First-principles data

| compound | symmetry | case | functional | remark | result |
|---|---|---|---|---|---|
| Y3Rh2PdSn3 | P-62m, no. 189 | - | PBEsol + spin-orbit coupling | - | ħω_max 25 meV |
| La2AgCuO2S2 | P-4m2, no. 115 | - | r²SCAN | has imaginary modes | frequency of the most unstable phonon mode -60 cm⁻¹; high-frequency edge of the phonon DOS 549 cm⁻¹; frequency of the highest longitudinal optical (LO) mode at the Γ point 549 cm⁻¹ |
| BaLaCuSe3 | Cmcm, no. 63 | - | HSE06 + spin-orbit coupling | - | intrinsic carrier concentration at 900 K 6.7e+14 cm^-3 |
| thorium nitride bromide | P4/nmm, no. 129 | conduction electrons | HSE06 + spin-orbit coupling | - | thermoelectric power at 300 K and a carrier density of 1e+18 cm⁻³ -428 μV K⁻¹; thermoelectric power at 300 K and a carrier density of 1e+19 cm⁻³ -236 μV K⁻¹; thermoelectric power at 300 K and a carrier density of 1e+20 cm⁻³ -82 μV K⁻¹ |
| Y2Pd2In | P4/mbm, no. 127 | - | r²SCAN | - | r.m.s. amplitude of thermal vibration of Y along the c-axis at T = 298 K 0.085 Å; root mean square atomic displacement (Y, ⊥ c, 298 K) 0.098 Å; r.m.s. amplitude of thermal vibration of Pd along the c-axis at T = 298 K 0.107 Å; root mean square atomic displacement (Pd, ⊥ c, 298 K) 0.101 Å; r.m.s. amplitude of thermal vibration of In along the c-axis at T = 298 K 0.133 Å; root mean square atomic displacement (In, ⊥ c, 298 K) 0.094 Å |
| BaZn2Si2O7 | Cmcm, no. 63 | - | HSE06 | - | high-frequency dielectric constant 2.76; index of refraction (n) 1.66; birefringence 0.045; sub-bandgap reflectance 0.062; high-frequency polarizability α_∞ 14.9 Å³ per formula unit |
| Sc3In3ZrSe8 | R-3m, no. 166 | - | r²SCAN+rVV10 | - | one-dimensional rms displacement of Sc atoms at 298 K 0.098 Å; one-dimensional rms displacement of In atoms at 298 K 0.169 Å; one-dimensional rms displacement of Zr atoms at 298 K 0.096 Å; one-dimensional rms displacement of Se atoms at 298 K 0.097 Å |
| Ta4Ir5Sb5 | I-4, no. 82 | 600 K | r²SCAN | - | phonon thermal conductivity 6.1 W/m-K; lattice thermal conductivity κ_pure of isotopically pure material 6.1 W/m-K; lattice thermal conductivity of a polycrystal with 100 nm grains 3.8 W/m-K; lattice thermal diffusivity α_L 3.2 mm²/s; isochoric heat capacity per unit volume 1.94 MJ/(m³ K); heat-capacity-weighted relative anharmonic linewidth (% of phonon frequency) 0.66 |
| o-hafnia | Pca21, no. 29 | - | r²SCAN | - | elastic constant C44 97.4 GPa; elastic constant C55 94.0 GPa; elastic constant C66 137 GPa |
| molybdenum sulfide selenide | P-3m1, no. 164 | - | r²SCAN+rVV10 and r²SCAN | - | frequency of the most intense IR-active phonon 352 cm⁻¹; infrared intensity I_IR of the strongest IR-active phonon 41.7 km/mol; infrared intensity sum 62.6 km/mol; frequency of the highest polar LO mode 441 cm⁻¹ |
| Ag3TaSe3S | R3m, no. 160 | - | r²SCAN+rVV10 and r²SCAN | - | maximum longitudinal piezoelectric stress coefficient 0.07 C/m2; maximum longitudinal piezoelectric coefficient d_33* 5.0 pC/N; max. piezo charge constant d (shear mode) 8.6 pC/N; magnitude of d_h 0.2 pC/N; longitudinal g_max 102 mV m/N; highest thickness coupling coefficient k_t² 0.3 % |
| tungsten(VI) oxide | P21/c, no. 14 | holes in the valence band | r²SCAN + spin-orbit coupling | - | thermoelectric power at 300 K and a carrier density of 1e+18 cm⁻³ 718 μV K⁻¹; thermoelectric power at 300 K and a carrier density of 1e+19 cm⁻³ 520 μV K⁻¹; thermoelectric power at 300 K and a carrier density of 1e+20 cm⁻³ 322 μV K⁻¹; thermoelectric power at 300 K and a carrier density of 1e+21 cm⁻³ 136 μV K⁻¹ |
| titanium triselenide | P21/m, no. 11 | holes in the valence band | r²SCAN + spin-orbit coupling | The undoped crystal's own electrons and holes change the coefficient by 10 μV/K or more up to 10¹⁹ per cm³ at 300 K, up to 10²⁰ at 600 K and up to 10²⁰ at 900 K, and the second set's often at heavier doping and lower temperature too. Those values, of which some even have their sign reversed, hang on the gap, and on giving electrons and holes the same relaxation time. r2SCAN usually makes a gap too narrow. HSE06 gives these bands a gap of 0.46 eV | maximum PF/τ at 300 K with a Seebeck coefficient of at least 100 μV/K in magnitude 5.2 ×10¹⁰ W/(m K² s) |
| LiNd2IrO6 | P21/c, no. 14 | - | r²SCAN | without LO-TO splitting | highest optical phonon frequency at Γ 685 cm⁻¹ |
| BaSr11Al4O16F4 | P422, no. 89 | - | r²SCAN | signs depend on the cell's orientation | electronic term of the EO tensor element r41 0.00 pm/V |
| MgZnSi2P4 | I-4, no. 82 | P 2p, reference: CoP, in space group 62 | r²SCAN | - | BE relative to the VBM 127.65 eV; XPS binding energy shift -1.85 eV; initial-state contribution to the core-level shift -2.51 eV; core-level shift due to final-state effects 0.66 eV |
| Na3VO3S | R3c, no. 161 | - | r²SCAN | - | frequency of the most intense IR-active phonon 851 cm⁻¹; infrared intensity I_IR of the strongest IR-active phonon 1567 km/mol; infrared intensity sum 3119 km/mol; frequency of the highest polar LO mode 914 cm⁻¹ |
| NdAuIn | P-62m, no. 189 | - | r²SCAN | - | T_c (μ* = 0.10, no 4f moments) 0.00 K; T_c (μ* = 0.16, no 4f moments) 0.00 K |
| BaIn2Te4 | Cccm | - | r²SCAN+rVV10 | - | rms displacement u_rms of Ba along [100] at T = 298 K 0.155 Å; rms displacement of Ba along the b axis at 298 K 0.122 Å; r.m.s. amplitude of thermal vibration of Ba along the c-axis at T = 298 K 0.123 Å; rms displacement u_rms of In along [100] at T = 298 K 0.107 Å; rms displacement of In along the b axis at 298 K 0.140 Å; r.m.s. amplitude of thermal vibration of In along the c-axis at T = 298 K 0.145 Å |
| Cu6WSiS8 | P63mc, no. 186 | - | r²SCAN | - | one-dimensional rms displacement of Cu atoms at 298 K 0.115 Å; one-dimensional rms displacement of W atoms at 298 K 0.080 Å; one-dimensional rms displacement of Si atoms at 298 K 0.083 Å; one-dimensional rms displacement of S atoms at 298 K 0.094 Å |
| CsRb3Mg2Pb2 | Pm, no. 6 | - | r²SCAN | - | average frequency weighted by the Cs partial VDOS 46 cm⁻¹; average frequency weighted by the Rb partial VDOS 53 cm⁻¹; average frequency weighted by the Mg partial VDOS 169 cm⁻¹; average frequency weighted by the Pb partial VDOS 52 cm⁻¹ |
| Cu2InAlSe4 | I-4, no. 82 | holes in the valence band | HSE06 + spin-orbit coupling | - | maximum PF/τ at 300 K 13 ×10¹⁰ W/(m K² s); maximum PF/τ at 600 K 40 ×10¹⁰ W/(m K² s); maximum PF/τ at 900 K 65 ×10¹⁰ W/(m K² s) |
| normal spinel dilithium tetrachlorozincate | - | - | HSE06 | - | high-frequency dielectric constant 2.93; index of refraction (n) 1.71; birefringence 0.000; sub-bandgap reflectance 0.069; high-frequency polarizability α_∞ 12.8 Å³ per formula unit |
| Sr2Cu3O5 | Cmmm, no. 65 | - | r²SCAN | - | high-frequency edge of the phonon DOS 633 cm⁻¹; frequency of the highest longitudinal optical (LO) mode at the Γ point 633 cm⁻¹; arithmetic mean of the phonon frequencies 280 cm⁻¹; Debye temperature Θ_D based on the mean phonon frequency ⟨ω⟩ 537 K; largest gap in the vibrational density of states (VDOS) 0 cm⁻¹; zero-point energy 52.0 meV/atom |